{"compound": "NaZn3Ga2", "space_group": "P6/mmm", "method": "Meep, on r²SCAN", "wire-grid extinction ratio at 365 nm [dB]": 28.4, "wire-grid transmittance at 365 nm [%]": 75}
{"compound": "cubic Na2WO4(100) surface", "method": "r2SCAN", "ionization potential [eV]": 6.70}